Simulation summary

formula  case  theory  result
otherwise uncovered (110) GaAs at a lateral lattice strain of +3.0%  reaction H* + H* → H2(g) (recombinative desorption) at two bonded surface atoms (Ga-H and As-H), 1.44 nm² supercell  r²SCAN+rVV10  H-H distance at the transition state (a bond that the reaction forms) 1.14 Å; Ga-H distance at the transition state (a bond that the reaction breaks) 1.68 Å; As-H distance at the transition state (a bond that the reaction breaks) 1.83 Å; lower bound on the transition state's imaginary frequency 1086 cm-1
diamond (110) face with all other surface sites capped by H atoms  reaction H(g) + NH2* → NH* + H2(g) (abstraction by a radical) at a surface C atom, C-H at a neighbouring site, 1.07 nm² periodic surface cell  r²SCAN+rVV10  H-H distance at the transition state (a bond that the reaction forms) 0.99 Å; N-H distance at the transition state (a bond that the reaction breaks) 1.23 Å; lower bound on the transition state's imaginary frequency 1236 cm-1
H-passivated Ge(001)-(2×1)  reaction H* + H* → H2(g) (recombinative desorption) at neighbouring atoms of two dimers in one row (Ge-H and Si-H), 2.56 nm² supercell  r²SCAN+rVV10  H-H distance at the transition state (a bond that the reaction forms) 0.82 Å; Ge-H distance at the transition state (a bond that the reaction breaks) 2.23 Å; Si-H distance at the transition state (a bond that the reaction breaks) 2.14 Å; lower bound on the transition state's imaginary frequency 59 cm-1
otherwise adsorbate-free GaAs(110) surface  reaction H* + H* → H2(g) (recombinative desorption) at two bonded surface atoms (Ga-H and N-H), 1.35 nm² supercell  r²SCAN+rVV10  H-H distance at the transition state (a bond that the reaction forms) 0.96 Å; Ga-H distance at the transition state (a bond that the reaction breaks) 1.84 Å; N-H distance at the transition state (a bond that the reaction breaks) 1.45 Å; lower bound on the transition state's imaginary frequency 1292 cm-1